Compound  Method  Shortest bond from adsorbate C to surface Ru [Å]  Longest C-H bond length within the adsorbate [Å]  Longest C-C bond length within the adsorbate [Å]
CHCHCHCCH on the (10$\bar{1}$1) surface of ruthenium  rev-vdW-DF2  2.05  1.15  1.46